compound, symmetry, case, theory, remark, result
AuGeSb, P3m1, -, PBEsol, -, DOS within ~0.2 eV of E_F 0.435 states/eV per atom; average Fermi velocity 11.69 10⁵ m/s
3R-TaS2, -, uniaxially strained by -1% along [0001], LAK, -, DOS within ~0.2 eV of E_F 0.729 states/eV per atom; average Fermi velocity 2.734 10⁵ m/s
RhCoScSi2, I-4m2, -, AM05, -, DOS within ~0.2 eV of E_F 0.472 states/eV per atom
3R-NbS2, -, -, r²SCAN+D3(BJ)-ATM+SOC, -, DOS within ~0.2 eV of E_F 0.920 states/eV per atom; average Fermi velocity 2.168 10⁵ m/s
Pd4HfLu3, Cm, "uniaxial [001] strain of +1.6%, laterally clamped", r²SCAN+SOC, -, DOS within ~0.2 eV of E_F 0.558 states/eV per atom
AlAu2, P-62m, -, HSE06, "doubtful: differences from other cells or methods may come from unequal k-meshes, smearings or other settings", DOS within ~0.2 eV of E_F 0.252 states/eV per atom
B20 NiSi, -, uniaxially strained by +2.4% along [111], HSE06, -, DOS within ~0.2 eV of E_F 0.245 states/eV per atom; E_strain 4.180 meV atom⁻¹; applied uniaxial stress (σ > 0 for tension) 4.566 GPa
CuTaGe, P63/mmc, in the ZrCuGe lattice, HSE06, -, DOS within ~0.2 eV of E_F 0.410 states/eV per atom
RhAg2Ru3Mo2, Amm2, in the Mo2Ru3Ir2Rh lattice, HSE06, -, DOS within ~0.2 eV of E_F 0.481 states/eV per atom
Pd2PtSc, P4/mmm, at 5 gigapascals, r²SCAN+SOC, -, DOS within ~0.2 eV of E_F 0.656 states/eV per atom; average Fermi velocity 3.886 10⁵ m/s
MnCoNi4, Pmm2, -, PBEsol+SOC, -, DOS within ~0.2 eV of E_F 1.375 states/eV per atom; max. atomic spin moment m_s 3.099 Bohr magnetons; max. abs. orbital moment on a single atom 0.086 Bohr magnetons
MoVNb2, F-43m, -, PBEsol, -, DOS within ~0.2 eV of E_F 1.163 states/eV per atom; average Fermi velocity 5.030 10⁵ m/s
Pt4GeSi, P4/mmm, -, PBEsol, -, DOS within ~0.2 eV of E_F 0.266 states/eV per atom; G_VRH 64.57 GPa; polycrystalline Young's modulus (Hill) 175.9 GPa; elastic constant C11 292.8 GPa; elastic constant C12 215.7 GPa; elastic constant C13 171.8 GPa
RuCo2Si2, I4/mmm, -, r²SCAN+rVV10, -, DOS within ~0.2 eV of E_F 1.141 states/eV per atom
PtRu2Y3, P4/mmm, in the Y3Ru2Ni lattice, HSE06, -, DOS within ~0.2 eV of E_F 0.284 states/eV per atom
In2AlSe2P2, C2/m, -, LDA, -, DOS within ~0.2 eV of E_F 0.429 states/eV per atom